Computed values

Task: estimate the RPBE at r2SCAN's lattice result for the C_As–O_As complex in aluminium arsenide (q = 0, point group Cs) (remark: further local modes may be missing).
Answer: d_min(C–Al) at the defect (64-atom host supercell, 1 k-point) 1.960 Å and average O–Al bond length (3 bonds of the defect O, 64-site supercell, single k-point) 1.943 Å